Computed values

MnCr3(PO4)4 [Pm] by r2SCAN+U -> rate of change of the band gap with pressure 14.5 meV/GPa, calculated volume deformation potential of the band gap aV -1.19 eV, calculated aV (lowest direct gap) 0.51 eV, d ln M/d ln V 0.07, bulk modulus (K) 82.1 GPa
RhAsSe [Pca21] by r2SCAN -> rate of change of the band gap with pressure 21.1 meV/GPa, calculated volume deformation potential of the band gap aV -2.98 eV, calculated aV (lowest direct gap) -2.57 eV, bulk modulus (K) 142 GPa
BaSn2O3 [Pnn2] by r2SCAN -> rate of change of the band gap with pressure -85.6 meV/GPa, calculated volume deformation potential of the band gap aV 3.55 eV, calculated aV (lowest direct gap) 3.86 eV, bulk modulus (K) 41.4 GPa
Cs2CrH4F10 [P21/c] by r2SCAN+U -> rate of change of the band gap with pressure -9.3 meV/GPa, calculated volume deformation potential of the band gap aV 0.16 eV, calculated aV (lowest direct gap) 0.13 eV, d ln M/d ln V 0.01, bulk modulus (K) 16.7 GPa
SrNi2(AsO4)2·2H2O [C2/m] by r2SCAN+U -> rate of change of the band gap with pressure 26.4 meV/GPa, calculated volume deformation potential of the band gap aV -2.66 eV, calculated aV (lowest direct gap) -2.66 eV, d ln M/d ln V -0.01, bulk modulus (K) 101 GPa
CdC6O4Cl2·3H2O [C2/c] by r2SCAN+rVV10 -> rate of change of the band gap with pressure -26.8 meV/GPa, calculated volume deformation potential of the band gap aV 0.64 eV, calculated aV (lowest direct gap) 0.01 eV, bulk modulus (K) 23.9 GPa
Cu4In3AlSe8 [P1] by r2SCAN -> rate of change of the band gap with pressure 49.7 meV/GPa, calculated volume deformation potential of the band gap aV -3.17 eV, bulk modulus (K) 63.7 GPa
AgCuF4 [C2/c] by r2SCAN -> rate of change of the band gap with pressure -35.6 meV/GPa, calculated volume deformation potential of the band gap aV 2.09 eV, calculated aV (lowest direct gap) 0.60 eV, bulk modulus (K) 58.8 GPa
C7H6AgF3N2O2 [P-1] by r2SCAN+rVV10 -> rate of change of the band gap with pressure -51.0 meV/GPa, calculated volume deformation potential of the band gap aV 1.01 eV, calculated aV (lowest direct gap) 0.55 eV, bulk modulus (K) 19.8 GPa
Ca3Mo2Si3O12 [Ia-3d] by r2SCAN+U -> rate of change of the band gap with pressure 10.6 meV/GPa, calculated volume deformation potential of the band gap aV -1.54 eV, calculated aV (lowest direct gap) -1.48 eV, d ln M/d ln V 0.05, bulk modulus (K) 146 GPa
CrVO4-type TlPO4 by r2SCAN -> rate of change of the band gap with pressure 39.2 meV/GPa, calculated volume deformation potential of the band gap aV -2.73 eV, calculated aV (lowest direct gap) -3.71 eV, bulk modulus (K) 69.7 GPa
Sr2MgCrN4 [Pmmn] by r2SCAN -> rate of change of the band gap with pressure 8.0 meV/GPa, calculated volume deformation potential of the band gap aV -0.81 eV, calculated aV (lowest direct gap) -0.85 eV, bulk modulus (K) 101 GPa
Ag2ZnSiTe4 [I-42m] by r2SCAN+rVV10 -> rate of change of the band gap with pressure 49.0 meV/GPa, calculated volume deformation potential of the band gap aV -2.46 eV, calculated aV (lowest direct gap) -2.46 eV, bulk modulus (K) 50.2 GPa
C16H12K2O6 [P21/c] by r2SCAN+rVV10 -> rate of change of the band gap with pressure -109 meV/GPa, calculated volume deformation potential of the band gap aV 1.94 eV, calculated aV (lowest direct gap) 2.00 eV, bulk modulus (K) 17.8 GPa
Ga3Sn(BO3)4 [R32] by r2SCAN -> rate of change of the band gap with pressure 1.8 meV/GPa, calculated volume deformation potential of the band gap aV -0.32 eV, calculated aV (lowest direct gap) -0.58 eV, bulk modulus (K) 181 GPa
C16H28N2O5 [P1] by r2SCAN+rVV10 -> rate of change of the band gap with pressure -61.2 meV/GPa, calculated volume deformation potential of the band gap aV 0.75 eV, calculated aV (lowest direct gap) 0.91 eV, bulk modulus (K) 12.2 GPa